DFT results

With DFT-LDA, we obtain for a (100) slab of BaSr2CaSb2O (I4mm, No. 107) (7.4 Å thick layer) (remark: doubtful: it includes the strain energy of another functional's geometry) a surface energy per unit area of 0.90 J m-2.
Calculations on a (010) slab of NiV2S4 (C2/m, No. 12) (6.3 Å thick layer) with SevenNet-l3i5 (machine-learned potential) yield a surface energy per unit area of 0.51 J m-2.